First-principles data

At the PBEsol level, BaMgSi(100) surface (P4/nmm, #129) (4.6-Å-thick slab) shows a surface energy σ of 0.6 J/m2. At the PET-OMat-S (machine-learned potential) level, Ge$_{2}$TaTi(010) surface (Amm2, #38) (9.0-Å-thick slab) (remark: doubtful) shows a surface energy σ of 1.4 J/m2. According to r2SCAN, As$_{2}$CaPd$_{2}$(100) surface (I4/mmm, #139) (6.4-Å-thick slab) has a surface energy σ of 0.9 J/m2. At the PET-OMat-S (machine-learned potential) level, AsSbSnZn(11-20) surface (R3m, #160) (6.4-Å-thick slab) shows a surface energy σ of 0.4 J/m2.